Fe2PAsSe6 (Cm) by rev-vdW-DF2 → density of states within about 0.2 eV of the Fermi energy 0.726 states/eV per atom